First-principles data

When w-aluminum nitride (-2.25% biaxial strain in the (0001) plane) is calculated with LDA, the effective mass of electrons is 0.33 mₑ. When B2 PdCu (Pm-3m, No. 221) (+2.4% biaxial strain in the (001) plane, other dimensions held) is calculated with PBE, the average Fermi velocity is 3.668 10⁵ m/s, the directionally averaged bare plasma frequency is 5.456 eV, the in-plane Drude plasma frequency is 5.416 eV, the intraband plasma frequency ω_p (E ∥ c) is 5.536 eV, the directionally averaged resistivity–mean free path product is 10.50 10⁻¹⁶ Ω m² and the product of resistivity and electron mean free path in the ab plane is 10.57 10⁻¹⁶ Ω m².